Simulation summary

H diffusion along the Σ7 (21-30)[0001] symmetric tilt grain boundary in hcp Ru by r2SCAN (remark: this method missed its lab check) => segregation energy, E_seg, with respect to the most stable bulk site in Ru (negative for attraction) -0.30 eV
N transport along the coincidence interface of Ru(0001) with TiN(111), Ti-terminated, lattices matched 16:13 by surface cells, in-plane rotation 13.9°, TiN lattice strained to fit by 0.3% and 0.3% by PBEsol (remark: the same calculation in r2SCAN missed its lab check; an idealized interface) => segregation energy, E_seg, with respect to the most stable bulk site in Ru (negative for attraction) -2.97 eV
Ti diffusion along the coincidence interface of Ru(0001) with Si-terminated 3C-SiC(111), lattices matched 4:3 by surface cells, in-plane rotation 30°, SiC lattice strained to fit by 1.4% and 1.4% by RPBE (remark: the same calculation in r2SCAN missed its lab check; an idealized interface) => segregation energy, E_seg, with respect to the most stable bulk site in Ru (negative for attraction) -0.89 eV
Al diffusion along the coincidence interface of Ru(0001) with Ta-terminated WC-type TaN(0001), lattices matched 16:13 by surface cells, in-plane rotation 13.9°, TaN lattice strained to fit by 2.2% and 2.2% by PBEsol (remark: the same calculation in r2SCAN missed its lab check; an idealized interface) => segregation energy, E_seg, with respect to the most stable bulk site in Ru (negative for attraction) -0.31 eV